With RPBE//r²SCAN+rVV10, we obtain for the reaction O-Si(OEt)3* + NH2 → O-Si(OEt)2(OCHMe)* + NH3 (hydrogen abstraction by a radical; following O-H* + Si(OEt)4 → O-Si(OEt)3* + EtOH; the grafted Si is bonded to one O of the surface) on α-cristobalite SiO2(101) with 4.9 single silanols per nm² (1.63 nm² cell) (remark: not checked against measurements; depends by tenths of an eV on whether the radical is hydrogen-bonded; depends on whether the radical takes a hydrogen bond) a transition-state energy above the adsorbed reactants of 0.16 eV, a relative energy of the TS (separated reactants = 0) of -0.01 eV, a reverse barrier height measured from the adsorbed product state of 0.75 eV and an effective activation barrier E_eff (maximum height of any state above any preceding state, desorption included) of 0.16 eV.